| Crystal | Space group | Theory | Volume [Å³ per atom] |
|---|---|---|---|
| CoNi3Ge3Sb | Pm | r2SCAN meta-GGA | 14.3 |